Task: estimate the GW (G0W0@PBE) result for AlInO3 (R3c).
Answer: calculated smallest direct gap 4.399 eV

Q: What does GW (G0W0@PBE) give for In2GaAlN4 (Cm)?
A: The calculated smallest direct gap is 1.429 eV.

Task: estimate the r2SCAN+D3(BJ) result for a free-standing 2D crystal of Sb2SeTe2 (-1.5% uniaxial strain along the shortest lattice vector).
Answer: calculated smallest direct gap 0.956 eV

Q: What does GGA-PBE give for CaCdZnS3 (P3m1)?
A: The calculated smallest direct gap is 1.536 eV.

Task: estimate the r2SCAN meta-GGA result for Ag5NS4Cl2 (Amm2).
Answer: calculated smallest direct gap 0.996 eV

Task: estimate the HSE06 hybrid DFT result for cubic strontium zirconium oxide (Pm-3m).
Answer: calculated smallest direct gap 5.295 eV

Q: What does HSE06@PBE give for SrPbPI (Pmm2) (same cell size and shape as SrPbAsI)?
A: The calculated smallest direct gap is 1.636 eV.

Q: What does PBE0@PBE give for InAl2N3 (Cmc2_1) (+2% biaxial strain in (001), no Poisson relaxation)?
A: The calculated smallest direct gap is 3.798 eV.